Simulation summary

RPBE gives the ScHf2Ti6N9 (11-26) surface (No. 148) an adsorption energy of H by RPBE of -0.25 eV.